Computed values

scalar-relativistic MP2 gives the Ag + I system (two neutral atoms in free space) (vs. Ecm, classical scattering on the repulsive part of V(r), lowest state found) (remark: not checked against measurements; less sure, as one determinant describes the pair poorly) a momentum-transfer cross section (at 300 eV) of 3.56 Å².